AgPO2 (#6) was studied in rev-vdW-DF2, where its cell volume per atom equals 15.4 Å^3/atom.
AgPSe (#62) was studied in r2SCAN, where its E_f equals -0.08 eV/atom.
Within PET-OMat-S (machine-learned potential), Fe2Co2PtNi (#183) (1 + 1 superlattice) is found to have a cell volume per atom of 12.1 Å^3/atom.
Zr2SiGe3 (Amm2) was studied in HSE06, where its cell volume per atom equals 17.6 Å^3/atom.
Within RPA@r2SCAN, D022 NbPd3 (#139) is found to have an E_f of -0.48 eV/atom.
Cr4CoRh (#216) (1 + 1 superlattice) was studied in PBEsol, where its cell volume per atom equals 11.5 Å^3/atom.
Within r2SCAN, ZrGaSn2 (#139) is found to have a N(E) within ~0.4 eV of EF of 0.610 states/eV per atom.
In2AlPBi2 (#119) was studied in PET-OMAD-S (machine-learned potential), where its Hill shear modulus equals 19.59 GPa, its E_Hill equals 51.23 GPa, its C11 equals 73.77 GPa, its C12 equals 22.96 GPa, its C13 equals 36.11 GPa and its C33 equals 61.60 GPa.
Within WC, BaMgPH (#156) is found to have an electron band mass of 0.37 m0.
Within HSE12s, YLuTa2S8 (P2/m) (1 + 1 superlattice) is found to have a calculated E_gap of 0.94 eV.
La2TaNbO8 (#8) (1 + 1 superlattice) was studied in MACE-MPA-0 (machine-learned potential), where its cell volume per atom equals 14.1 Å^3/atom.
YCoFeSiGe (#115) (1 + 1 superlattice) was studied in HSE06, where its calculated E_gap equals 0.00 eV.